Formula  Symmetry  Theory  Result
Pd4CuZn3  I4/mmm  r2SCAN meta-GGA  Pd-4d N(E_F) per eV per Pd atom 0.20; Cu-3d N(E_F) per eV per Cu atom 0.10; Zn-3d N(E_F) per eV per Zn atom 0.006
Sr2Mg2Sb3 (strontium magnesium antimonide)  C2/m, no. 12  r2SCAN+rVV10  hole effective mass along the b axis 0.19 m_e; hole eff. mass (17° from c) 0.79 m_e; hole effective mass at 17° from the normal to the bc plane 3.2 m_e
SrPF  Cmcm, no. 63  r2SCAN meta-GGA  ΔH_f -2.57 eV per atom
VCl4 (vanadium chloride)  P-1, no. 2  r2SCAN+U+rVV10  compression modulus 9 GPa
Ba2Au3Zn4Al  P-4m2  r2SCAN meta-GGA  bare Drude plasma energy 4.04 eV; minimum Drude plasma frequency over polarization directions 2.80 eV; energy of the lowest-lying plasmon 9.50 eV; −Re(ε)/Im(ε) at a wavelength of 633 nm 0.67; solar absorptance of an opaque sample 33 %; luminous transmittance T_lum for a 10 nm thin film 28 %
CsAgI2  I4/mcm  r2SCAN shifted to the HSE06 gap+SOC  lowest photon energy with direct absorption coefficient α_dir ≥ 1 μm⁻¹ 3.62 eV; calculated E_onset − E_g 0.13 eV; lowest photon energy with direct absorption coefficient α_dir ≥ 10 μm⁻¹ 4.50 eV; α at 589 nm (direct transitions only) 0.00 per μm; η_max of an ideal 0.5 μm thick solar cell (direct transitions only) 0.9 %
intermetallic Co7Sn8  P2/m, no. 10  r2SCAN meta-GGA  Co-3d N(E_F) per eV per Co atom 0.48; Sn-5s N(E_F) per eV per Sn atom 0.030; Sn-5p N(E_F) per eV per Sn atom 0.20
Gd3Cu4Sn4  Immm  r2SCAN meta-GGA  per-atom electron population of the occupied Gd(5d) states 2.3; occupied Gd 5d band center relative to the Fermi level -2.37 eV; per-atom electron population of the occupied Gd(4f) states 7.0; occupied Gd 4f band center relative to the Fermi level -5.56 eV; per-atom electron population of the occupied Cu(3d) states 9.7; occupied Cu 3d band center relative to the Fermi level -3.09 eV